First-principles data

According to RPBE, Al diffusion along the Σ3 (110) twist grain boundary in bcc Mo (remark: the same calculation in r2SCAN missed its lab check) has a diffusion barrier of the Al_MoV_Mo pair along [1-12] of 1.23 eV and a diffusion barrier of the Al_MoV_Mo pair along [1-1-1] of 1.03 eV.